Q: What does rev-vdW-DF2 give for the reaction Ti(CH3CH(CH3)O)(CH3C(CH3)O)* → Ti(CH3CH(CH3)O)* + CH3C(CH3)O* on Al-terminated Al3Ti(110) (remark: the saddle has no imaginary mode on a rigid slab)?
A: The Ti-O distance in the transition state (breaking bond) is 3.87 Å and the zero-point correction to the forward barrier is 0.00 eV.

Task: estimate the rev-vdW-DF2 result for the reaction Ti(CH3CH(CH3)O)3N* → Ti(CH3CH(CH3)O)2N* + CH3CH(CH3)O* on N/Ti-terminated TiN(100).
Answer: Ti-O distance in the transition state (breaking bond) 3.44 Å, magnitude of the transition state's imaginary frequency (rigid slab) 56 cm-1, net Bader charge on the adsorbate in the transition state -1.43 e and zero-point correction to the forward barrier -0.02 eV